Crystal & Space group & Method & Result \\
\hline
La11Rh4Ag9 & Cmmm & DFT (r2SCAN) & DOS at the Fermi level 0.89 per eV per atom \\
monoclinic Mn2Ta2O7 & C2/m & r2SCAN+U & second-order elastic constant C11 255 GPa; second-order elastic constant C12 100 GPa; second-order elastic constant C13 106 GPa; second-order elastic constant C22 97.2 GPa; second-order elastic constant C23 75.3 GPa; second-order elastic constant C33 155 GPa \\
trigonal Ba2Pd4InGe & P-3m1 & DFT (r2SCAN) & cell volume per atom 24.8 Å³ per atom \\
monoclinic MnZrTe3 & P2_1/m & hybrid DFT (HSE06) & calculated minimum direct energy gap 0.52 eV \\
orthorhombic Mg6Zn2Sn & Immm & DFT (r2SCAN) & absorption cross section per unit volume of a small sphere in water from 400 to 700 nm 8.2 μm²/μm³; absorption cross section per unit volume of a small sphere in water from 700 to 1350 nm 2.3 μm²/μm³ \\
Zr5Ti & P-62m & DFT (r2SCAN) & CIE 1976 lightness 83; CIE 1976 a* coordinate -1; CIE b* 0.00; C*ab 1 \\
tetragonal LiSr2Pt4Si3 & P-4m2 & DFT (r2SCAN) & reflectivity for light of wavelength 450 nm 46 %; reflectivity for light of wavelength 550 nm 49 %; reflectivity for light of wavelength 633 nm 56 %; reflectivity for light of wavelength 650 nm 57 % \\
tetragonal Fe2Co & I4/mmm & DFT (r2SCAN) & formation energy from the elements -0.17 eV per atom \\
rhombohedral TlScGa2Br6 & R3 & r2SCAN+rVV10 & valence-band separation Ev1 − Ev2 0.70 eV \\
tetragonal MgPd2Al2 & P4/mbm & DFT (r2SCAN) & imaginary part of the interband dielectric function at 0.5 eV 26; imaginary part of the interband dielectric function at 0.75 eV 30; imaginary part of the interband dielectric function at 1 eV 40; imaginary part of the interband dielectric function at 1.25 eV 38; imaginary part of the interband dielectric function at 1.5 eV 24; imaginary part of the interband dielectric function at 2 eV 16 \\
YRuAl11 & C2/m & DFT (r2SCAN) & reflectivity for light of wavelength 450 nm 67 %; reflectivity for light of wavelength 550 nm 67 %; reflectivity for light of wavelength 633 nm 69 %; reflectivity for light of wavelength 650 nm 70 % \\
Mg3InGa & P21/m & DFT (r2SCAN) & absorption cross section per unit volume of a small sphere in water from 400 to 700 nm 5.2 μm²/μm³; absorption cross section per unit volume of a small sphere in water from 700 to 1350 nm 1.6 μm²/μm³ \\